When Tl2MgF4 (I4/mmm, #139) is calculated with HSE06, the formation enthalpy is -2.6 eV atom⁻¹.